First-principles data

| compound | system | method | remark | result |
|---|---|---|---|---|
| Cl diffusion along the Σ13 (431)[-111] symmetric tilt grain boundary in fcc Cu | - | RPBE | the same calculation in r2SCAN missed its lab check | E(substitutional Cl) − E(most stable Cl state there) 0.05 eV; energy difference between the substitutional Cl–vacancy pair on Cu sites and the most stable state of Cl there 0.00 eV; excess energy of interstitial or interstitialcy Cl over the most favorable Cl state there 0.17 eV |
| Cl hopping along the coincidence-site interface of Rh(111) with Si-terminated cubic 3C-SiC(111) | lattices matched 4:3 by surface cells, in-plane rotation 30°, SiC lattice strained to fit by 0.7% and 0.7% | RPBE | the same calculation in r2SCAN missed its lab check; an idealized interface | E(substitutional Cl) − E(most stable Cl state there) 0.03 eV; energy difference between the substitutional Cl–vacancy pair on Rh sites and the most stable state of Cl there 0.00 eV; excess energy of interstitial or interstitialcy Cl over the most favorable Cl state there 1.87 eV |
| Cl diffusion along the coincidence interface of Rh(111) with Al-terminated α-Al2O3(0001) | lattices matched 3:1 by surface cells, in-plane rotation 30°, Al2O3 lattice strained to fit by -2.2% and -2.2% | PBEsol | the same calculation in r2SCAN missed its lab check; an idealized interface; the cell's two interfaces act on each other across the thin layer | E(substitutional Cl) − E(most stable Cl state there) 0.59 eV; energy difference between the substitutional Cl–vacancy pair on Rh sites and the most stable state of Cl there 0.00 eV |
| Cl diffusion in bulk Ir | - | PBEsol | the same calculation in r2SCAN missed its lab check | E(substitutional Cl) − E(most stable Cl state there) 0.00 eV; energy difference between the substitutional Cl–vacancy pair on Ir sites and the most stable state of Cl there 0.20 eV |